DFT results

When a substitutional Bi impurity at the Sb site (4-fold site) in La2Pd4AuSb3 [C222] (1 in 9) is calculated with HISS, the DOS within ~0.4 eV of E_F is 0.289 states/eV per atom.